Calculations on the Sc_Si–Be_Si center in 4H-silicon carbide (4H host, spin-1/2 pair with charge 0 on two quasi-cubic silicon sites, roughly C1 symmetry) with r2SCAN on HSE06 geometries yield a summed spin population Σρ(Be) of 0.10 electrons, a summed spin population Σρ(C) of 0.72 electrons, a summed spin population Σρ(Sc) of 0.03 electrons and a summed spin population Σρ(Si) of 0.15 electrons.